RPBE on r2SCAN geometries run on tetragonal CuAl2 (space group I4/mcm), vacancy-assisted Ta migration, replacing aluminum, with an aluminum-site vacancy as its partner (remark: not checked against measurements) finished: solute-vacancy binding energy (positive if they attract) = 0.60 eV
HSE06 (partly with r2SCAN force constants) + T-matrix and Boltzmann transport run on zinc-blende BAs, In at the B position, neutral, defect concentration 1 × 10²⁰ cm⁻³ (remark: the same calculation in r2SCAN missed its lab check; from a small supercell, whose images affect the defect strongly) finished: mean phonon-defect scattering rate (1.5 THz) = 0.99 ns⁻¹, mean phonon-defect scattering rate (2 THz) = 6.1 ns⁻¹, mean phonon-defect scattering rate (3 THz) = 300 ns⁻¹, mean phonon-defect scattering rate (4 THz) = 62 ns⁻¹, mean phonon-defect scattering rate (6 THz) = 70 ns⁻¹, mean phonon-defect scattering rate (8 THz) = 50 ns⁻¹
r2SCAN+rVV10 on r2SCAN geometries run on excess V atom in non-crystalline SiO2, q = +3, midgap Fermi level, mean over the most stable site in each supercell (remark: not checked against measurements; a learned potential made the glass) finished: solution energy (against bulk V) = 4.98 eV, solution energy (against a free V atom) = 0.06 eV
rev-vdW-DF2 run on H loss from cyclo[CH(O)CH2CH2CHCHCH]* to the surface, giving cyclo[CCHCH(O)CH2CH2CH]* + H*, on Ru(0001) (remark: this method missed its lab check) finished: activation barrier from the adsorbed reactant = 0.54 eV
optB88-vdW//rev-vdW-DF2 run on loss of one Cl atom from adsorbed Ta(CH3)2Cl to the surface, forming Ta(CH3)2* and Cl*, on Si-terminated TaSi2(10-12) (remark: this method puts whole depositions too far uphill; the surface itself rearranges) finished: reaction energy (each species adsorbed separately) = 0.27 eV
rev-vdW-DF2 run on H2O2 adsorbed on Rh(111) already carrying 6.0 CH3C adsorbates per square nanometre, slab cell with a surface area of 1.01 nm² finished: net Bader charge on the adsorbate = -0.09 e, work function change on adsorption = 0.24 eV, highest harmonic wavenumber of the adsorbate = 3294 cm-1
harmonic transition-state theory on optB88-vdW//rev-vdW-DF2 run on cyclo[CCCCHCHCH]* → CCHCHCHCC* on Ir(211) (remark: the same calculation in rev-vdW-DF2 missed its lab check on barriers) finished: log10 of the forward rate constant in s⁻¹ (200 °C) = 1.9, log10 of the forward rate constant in s⁻¹ (300 °C) = 3.8, log10 of the forward rate constant in s⁻¹ (400 °C) = 5.1, log10 of the backward rate constant in s⁻¹ (300 °C) = 3.3
PBE0-D3(BJ)//ωB97X-D3(BJ) run on loss of O⁻ from NbO(NH2)3 on gas-phase electron attachment to leave neutral Nb(NH2)3 (remark: not checked against measurements; a structure keeps a stray imaginary mode) finished: thermochemical threshold energy at 0 K = 6.35 eV
r2SCAN run on InP, Te at the P position, q = +1 finished: distance from Te to In (the 4 nearest In) = 2.87 Å, stretching force constant between Te and In (the 4 nearest In) = 3.7 eV/Å²
HSE06 run on monoclinic HfO2 (space group P21/c), Fe on Hf's site, net spin 5 μB at charge +1 and 4 μB at charge 0 (remark: the spin is unsure; from an extrapolated curve; such values missed their lab check) finished: relaxation energy (charge +1, from the geometry of charge 0) = 1.05 eV, Huang Rhys factor (charge +1, from the geometry of charge 0) = 32
binary-encounter-Bethe (BEB) theory on Hartree-Fock orbitals with an ωB97M-V threshold run on gaseous TeBr3, name: tellurium tribromide (remark: not checked against measurements) finished: electron-impact ionization rate coefficient (Maxwellian electrons, kT = 2 eV) = 5.7e-16 m³/s, electron-impact ionization rate coefficient (Maxwellian electrons, kT = 3 eV) = 4.5e-15 m³/s, electron-impact ionization rate coefficient (Maxwellian electrons, kT = 5 eV) = 2.8e-14 m³/s, electron-impact ionization rate coefficient (Maxwellian electrons, kT = 10 eV) = 1.3e-13 m³/s
r2SCAN+rVV10 run on hydroxylated α-Al2O3(0001) with a bridging OH density of 15.3 nm⁻², band of the O-H stretch of hydrogen-bonded OH bonded to two Al (the lower in wavenumber of 2 such; one mode per cell) at the reacting site after the step O-H* + MoCl5 → O-MoCl4* + HCl, 1.4 nm² per periodic cell (remark: the product may have lower forms) finished: mean length of the stretching bonds = 0.973 Å, Cartesian force constant between the bond's two atoms (along the bond) = 43.5 eV/Å², hydrogen-bond length from H to O = 2.03 Å
PBEsol run on asymmetric 81° grain boundary (4 -1 -3)/(2 -1 -15) in D023 Al3Zr (remark: not checked against measurements) finished: grain boundary energy = 1.23 J/m²
scalar-relativistic MP2 run on isolated Ar⁰–Nb⁰ atom pair, most stable electronic state found, E = 0 for the dissociated atoms (remark: not checked against measurements) finished: interaction energy (0.35 Å apart) = 3682.5 eV, interaction energy (0.4 Å apart) = 2585.7 eV, interaction energy (0.45 Å apart) = 1839.1 eV, interaction energy (0.5 Å apart) = 1349.7 eV, interaction energy (0.6 Å apart) = 786.2 eV, interaction energy (0.7 Å apart) = 488.4 eV
PBEsol + Landauer transport run on fcc-Cu(111)/rs-TiN(111)/fcc-Cu(111) with an N-terminated, 15-atomic-layer TiN film, written from the bottom layer up, lattice-matched with 13:9:13 surface cells, strains up to 1%, close-packed rows misoriented by 14° at the lower interface and 14° at the upper, upper lead in the same crystal orientation as the lower (remark: the same calculation in r2SCAN missed its lab check on sharp joins of pure metals; an idealized interface) finished: specific resistance = 2.48 fΩ m², mean electron reflection probability = 73.4 %, Landauer conductance per area = 0.2964 ×10¹⁵ S/m²
rev-vdW-DF2//r2SCAN+rVV10 run on clean Cu(111), reaction PhNMe2 → C8H10N* + H* (by C-H scission; PhNMe2 = N,N-dimethylaniline), in-plane cell area 0.88 nm² (remark: r2SCAN+rVV10 missed its lab check on barriers) finished: activation barrier (from the adsorbed state) = 1.12 eV, transition-state energy (relative to the separated reactants) = 0.16 eV
rev-vdW-DF2//r2SCAN+rVV10 run on Nb(110) with 0.8×10¹⁴ cm⁻² Br adsorbed on the terrace, etch step *NbBr + *Br → NbBr2(g) (the Nb is an adatom, and takes Br from the terrace), 1.23 nm² slab cell (remark: not checked against measurements; its electronic state is in doubt; the open-shell product is less sure) finished: overall barrier (largest rise from any state to a later one, desorption included) = 5.77 eV
harmonic transition-state theory on optB88-vdW//rev-vdW-DF2 run on the reaction MoH2Cp2* → MoH2(Cp)* + (Cp)* on Mo(110) precovered with 11.4 O per nm², 1.75 nm² cell (remark: the same calculation in rev-vdW-DF2 missed its lab check on clean surfaces' barriers; the layer has a lower arrangement that the search missed; the barrier may be far too high, as the path may not begin at the reactant's lowest pose; may be too fast, as any rise to the separated fragments isn't counted) finished: log10 of the forward rate constant in s⁻¹ (200 °C) = -4.6, log10 of the forward rate constant in s⁻¹ (300 °C) = -1.4, log10 of the forward rate constant in s⁻¹ (400 °C) = 0.9, log10 of the reaction probability per collision from the gas (300 °C, if the layer doesn't block it) = -4.8
PBEsol run on (113)[1-10] symmetric tilt grain boundary in WSi2 with the C11b structure (remark: not checked against measurements) finished: work of separation = 3.73 J/m²
r2SCAN run on monoclinic P21/c HfO2 co-doped with Al (6.25%) and Ta (6.25%) on the cation sublattice, unstressed, disorder represented by a single Hf28Al2Ta2O64 quasirandom cell (remark: not checked against measurements) finished: mean optical permittivity = 4.55
transition-state theory on optB88-vdW//r2SCAN+rVV10 run on disordered RuO2/Ru(0001) with 3.8 OH nm⁻², a stand-in for ruthenium's native oxide, reaction OH* + H2 → H* + H2O, supercell area 1.57 nm², p_gas = 10 Pa (remark: r2SCAN+rVV10 missed its lab check on barriers; its electronic state is in doubt; one patch of a glass that a learned potential made) finished: Arrhenius activation energy of the reaction from the adsorbed state (250 °C) = 0.60 eV, log10 of the rate constant of the reaction from the adsorbed state in s⁻¹ (250 °C) = 6.4, log10 of the reverse rate constant in s⁻¹ (250 °C) = 3.1, log10 of the reaction probability per collision (250 °C) = -8.0
HSE06 (relaxed in HSE06) run on an interstitial O2 molecule in amorphous In-Ga-Zn oxide (In:Ga:Zn = 3:1:1), at a site beside a void where it rests at charge 0 as a triplet O2 molecule, with O bonded to no metal, and O bonded to no metal (remark: a learned potential made the glass; not checked against measurements, and a related check on crystals missed; one site in one model; includes a lasting rearrangement of the glass) finished: transition level below conduction band (0/-2) = 0.43 eV, transition level below conduction band (0/-1) = 0.39 eV, transition level below conduction band (-1/-2) = 0.46 eV
r2SCAN run on normal spinel MgAl2O4, B at the Al position (remark: this charge state isn't settled) finished: local moment on the B atom (charge +3, in its PAW sphere) = -0.01 μB
ωB97M-V/SMD//B3LYP-D4 run on second transition state in the aqueous cleavage of the Ti-N bond of Ti(OOH)(OH)2-NHTi(OH)3 (a cluster model of titanium nitride in peroxide) by H3PO4, 3 further explicit waters, etchant at 1 mol/L, a path on which the metal first binds the new group; at this point: H transfer finished: Ti-N Wiberg bond order (bond to the leaving group) = 0.41, intrinsic atomic orbital charge on the central Ti = 1.37 e, intrinsic atomic orbital charge on the leaving N = -0.93 e